Calculated properties

r2SCAN run on Mg2CdH6 (space group Fm-3m), with the lattice vectors of Mg2FeH6 finished: density of states within about 0.2 eV of the Fermi level = 0.091 states/eV per atom
PBEsol run on Zr3GaC (space group Pm-3m) finished: Poisson's ratio (Hill average) = 0.263, longitudinal speed of sound in a polycrystal = 6.203 km/s, transverse speed of sound in a polycrystal = 3.518 km/s, elastic Debye temperature = 446.2 K
PET-OMat-S (machine-learned potential) run on YTa4Mn5 (space group P4/mmm) finished: elastic constant C44 = 54.52 GPa, Poisson's ratio (Hill average) = 0.307, longitudinal speed of sound in a polycrystal = 4.737 km/s, transverse speed of sound in a polycrystal = 2.500 km/s, elastic Debye temperature = 336.3 K
LDA run on C4F6 (space group R-3m), at 1.5 GPa (remark: doubtful) finished: hole mass (harmonic mean over directions) = 6.256 m_e
PBEsol run on Fe2MnNi (space group Fm-3m) finished: elastic constant C12 = 175.5 GPa, elastic constant C44 = 139.3 GPa, largest spin moment on one atom = 2.329 μB, Poisson's ratio (Hill average) = 0.382
r2SCAN run on LaPdAl (space group Pnma) finished: theoretical band gap = 0.00 eV
HSE12 run on Ca2In (space group P-62m) finished: bulk modulus = 29 GPa
PBEsol run on Cu2ZnSiS3Te (space group Cc) finished: energy relative to the Cm order with 50% unlike pairs = 22.70 meV/atom
PBEsol run on KAlSe2 (space group I4/mcm) finished: theoretical band gap = 2.85 eV
HSE06+D3(BJ) run on C6H2Cl2N2O (space group P212121) finished: theoretical smallest direct gap = 2.946 eV
B1WC run on HfTiSnS6 (space group R-3) finished: theoretical band gap = 1.21 eV
r2SCAN run on Ca3Al3Ge2NbO14 (space group P321), on the lattice of Ca3Al3Si2NbO14 finished: theoretical band gap = 4.40 eV